{"formula": "Sc4CS3", "sg": "I4/mmm", "xc": "SevenNet-l3i5 (machine-learned potential)", "minimum optical phonon frequency ω_min at the Γ point (imaginary modes negative) [cm-1]": 129.0}
{"formula": "RuCuO4", "sg": "P21/c", "xc": "PBEsol", "minimum optical phonon frequency ω_min at the Γ point (imaginary modes negative) [cm-1]": 120.4}
{"formula": "Sr2AsCl", "sg": "R-3m", "xc": "PET-OMat-S (machine-learned potential)", "minimum optical phonon frequency ω_min at the Γ point (imaginary modes negative) [cm-1]": 68.25}
{"formula": "Ti5MoMn6", "sg": "Immm", "xc": "r2SCAN", "minimum optical phonon frequency ω_min at the Γ point (imaginary modes negative) [cm-1]": 156.4}
{"formula": "Ir3Ga2Al", "sg": "P4/mmm", "xc": "PBEsol", "minimum optical phonon frequency ω_min at the Γ point (imaginary modes negative) [cm-1]": 72.57}
{"formula": "AgIn2AsSe2", "sg": "I-4m2", "xc": "PET-OMAD-S (machine-learned potential)", "minimum optical phonon frequency ω_min at the Γ point (imaginary modes negative) [cm-1]": 37.30}
{"formula": "double perovskite Ca2CoTeO6", "xc": "SevenNet-0 (machine-learned potential)", "minimum optical phonon frequency ω_min at the Γ point (imaginary modes negative) [cm-1]": 89.91}
{"formula": "Sc5RhPd4", "sg": "P4/mmm", "xc": "PBEsol", "minimum optical phonon frequency ω_min at the Γ point (imaginary modes negative) [cm-1]": 51.02}
{"formula": "PtGeSb", "sg": "P21/c", "xc": "PET-OMat-S (machine-learned potential)", "minimum optical phonon frequency ω_min at the Γ point (imaginary modes negative) [cm-1]": 57.27}
{"formula": "HfZrTi2Se8", "sg": "C2/m", "xc": "rVV10", "minimum optical phonon frequency ω_min at the Γ point (imaginary modes negative) [cm-1]": -87.76}
{"formula": "LiAuP2", "sg": "C2/m", "xc": "PET-OMat-S (machine-learned potential)", "minimum optical phonon frequency ω_min at the Γ point (imaginary modes negative) [cm-1]": 111.0}
{"formula": "KNaHg2Br6", "sg": "R-3", "xc": "PBEsol", "minimum optical phonon frequency ω_min at the Γ point (imaginary modes negative) [cm-1]": 30.52}
{"formula": "Nb3N2", "sg": "R-3c", "xc": "PBEsol", "minimum optical phonon frequency ω_min at the Γ point (imaginary modes negative) [cm-1]": 170.8}
{"formula": "Sc6BiO12", "sg": "R-3", "xc": "PBEsol", "minimum optical phonon frequency ω_min at the Γ point (imaginary modes negative) [cm-1]": 122.6}
{"formula": "Ru3Ni", "sg": "P-6m2", "xc": "SevenNet-0 (machine-learned potential)", "minimum optical phonon frequency ω_min at the Γ point (imaginary modes negative) [cm-1]": 65.92}
{"formula": "HgN2", "sg": "C2/m", "xc": "SOGGA", "remark": "doubtful", "minimum optical phonon frequency ω_min at the Γ point (imaginary modes negative) [cm-1]": -38.47}